formula & symmetry & case & method & remark & substitution energy E$_{sub}$ [eV] \\
\hline
Al$_7$P$_2$As$_5$ & R3m & sulfur incorporated on the arsenic sublattice ($\mathrm{S_{As}}$) (site 4 of 5), 1 of 15 replaced & PBE+D3(BJ) & doubtful: it includes the strain energy of another functional's geometry & 0.03 \\
ScTiN$_2$ & Pmmn & magnesium incorporated on the titanium sublattice ($\mathrm{Mg_{Ti}}$), 1 of 8 replaced & GGA-PBE & - & 1.55 \\
TiMoCoAl$_5$ & P4/mmm & scandium incorporated on the molybdenum sublattice ($\mathrm{Sc_{Mo}}$), 1 of 4 replaced & GGA-PBE & doubtful & -0.66 \\
TiMoC$_2$ & R$\bar{3}$m & boron incorporated on the carbon sublattice ($\mathrm{B_{C}}$), 1 of 14 replaced & r²SCAN & - & 0.21 \\
ZrSnS$_2$Se$_2$ & P2/m & bismuth incorporated on the selenium sublattice ($\mathrm{Bi_{Se}}$), 1 of 8 replaced & PBE+D3(BJ) & - & 1.05 \\
La$_2$AuAgSb$_4$ & P$\bar{4}$m2 & copper incorporated on the silver sublattice ($\mathrm{Cu_{Ag}}$), 1 of 4 replaced & GGA-PBEsol & - & 0.19 \\
PbSi$_5$C$_6$ & Cm & gallium incorporated on the silicon sublattice ($\mathrm{Ga_{Si}}$) (site 3 of 5), 1 of 10 replaced & LDA & doubtful: it includes the strain energy of another functional's geometry & 1.98 \\
Te$_2$S & C2 & arsenic incorporated on the tellurium sublattice ($\mathrm{As_{Te}}$), 1 of 16 replaced & PBE+D3(BJ) & doubtful: it includes the strain energy of another functional's geometry & 0.18 \\
NiRu3Al4 & Im-3m & Co substituting for Ni, 1 in 4 & GGA-PBEsol & - & 0.44 \\
ZrTiSe4 & - & Cl substituting for Se (next to 2 Ti and 1 Zr) in a sheet, 1 in 24 & GGA-PBEsol & - & -0.99 \\
Pb4SSe2Te & Pmmm & P substituting for S, 1 in 4 & r²SCAN & doubtful & 1.89 \\
NiPS & P2$_1$3 & selenium incorporated on the sulfur sublattice ($\mathrm{Se_{S}}$), 1 of 8 replaced & TPSS & doubtful: it includes the strain energy of another functional's geometry & 0.29 \\
TiN & P6$_3$/mmc & oxygen incorporated on the nitrogen sublattice ($\mathrm{O_{N}}$), 1 of 18 replaced & SevenNet-l3i5 (machine-learned potential) & - & -1.53 \\
Ge$_2$SSe & Pmn2$_1$ & aluminum incorporated on the germanium sublattice ($\mathrm{Al_{Ge}}$) (next to 3 S), 1 of 16 replaced & rev-vdW-DF2 & - & -0.11 \\
Pd2Si & P31m & Ag substituting for Pd (4-fold site), 1 in 18 & PET-OMat-S (machine-learned potential) & - & 1.48 \\
CsOs2O6 & I41/amd & H substituting for O, 1 in 24 & SevenNet-l3i5 (machine-learned potential) & - & 1.97 \\